DFT results

Q: What does r2SCAN+rVV10 with HSE06 band edges give for TiSi$_{2}$(010) [Cmcm] on BP(110) (remark: this method failed a lab check: a barrier's change between two metals on one substrate)?
A: The E$_{c}$ − E$_{F}$ at the interface is 1.34 eV and the E$_{F}$ − E$_{v}$ at the interface is 0.607 eV.

Q: What does r2SCAN+rVV10 give for the LiF(100)/CaCN$_{2}$(01-12) interface?
A: The interfacial work of separation is 0.526 J/m2, the shortest distance across the interface is 2.10 Å and the interface dipole is -0.426 eV.

Q: What does HSE06 with spin–orbit coupling give for the InGaAs (In fraction 0.5)–GaAsSb (Sb fraction 0.9375) heterointerface, (001) orientation, at the in-plane lattice constant of InP?
A: The conduction band lineup (second layer measured from the first layer) is 0.808 eV, the valence band lineup (first layer measured from the second layer) is -0.772 eV, the calculated energy gap of the first layer is 0.652 eV and the calculated energy gap of the second layer is 0.688 eV.

Q: What does r2SCAN+rVV10 with HSE06 band edges give for the MgAl$_{2}$O$_{4}$(100)/Sr$_{3}$Sn$_{2}$O$_{7}$(100) heterojunction?
A: The valence band lineup (film measured from the substrate) is -0.828 eV and the conduction band lineup (film measured from the substrate) is 2.31 eV.

Q: What does DFT-r2SCAN give for Ta$_{3}$NiB$_{5}$ [P-62c, hexagonal]?
A: The net spin moment is 0.00 Bohr magnetons per atom.

Q: What does r2SCAN+rVV10 give for Pnma SrZrO3(001) on Pnma CaZrO3(001), fit 3?
A: The interfacial work of separation is 2.97 J/m2, the shortest distance across the interface is 2.09 Å and the interface dipole is 0.147 eV.

Q: What does r2SCAN+rVV10 give for Fm-3m Ag(100) on Fm-3m ZrN(100)?
A: The interfacial work of separation is 1.60 J/m2, the shortest distance across the interface is 2.59 Å and the contact potential difference Φ(film) − Φ(substrate) is 2.16 eV.

Task: estimate the HSE06 with spin–orbit coupling result for the SiGe (Ge fraction 0.875)–AlGaAs (Al fraction 0.75) heterointerface, (110) orientation, at the in-plane lattice constant of GaAs (remark: this method failed a lab check: barrier for electrons).
Answer: conduction band lineup (second layer measured from the first layer) 0.173 eV